First-principles data

Crystal  Space group  Case  Functional  Volume [Å³ per atom]
Au4SnSb  R3, rhombohedral  -  r2SCAN  20.8
GaAl2Sb3  P3m1, trigonal  +2.4% biaxial strain in the (10-10) plane  PET-OMAD-S+D3(BJ) (machine-learned potential)  28.8